Task: estimate the r²SCAN+rVV10 result for ScB3C3 (P6_3/mcm, #193).
Answer: E_form -0.35 eV per atom

Task: estimate the r²SCAN+D3 result for BiTaO4 (Cmc21).
Answer: E_form -2.43 eV per atom